Computed values

Task: estimate the DD-PBE0 on HSE06 geometries result for C on O's site next to interstitial K in alpha-quartz SiO2 (space group P3221) (charge 0, spin 1/2, about C1 symmetry, nucleus: K with 8 O at 2.48 to 3.01 Å, part of the defect, 4.96 Å from the atom with the most spin) (remark: the isotropic part lacks core polarization).
Answer: ³⁹K isotropic hyperfine parameter a -0.05 MHz and anisotropic ³⁹K hyperfine constant b (A∥ = a + 2b) 0.03 MHz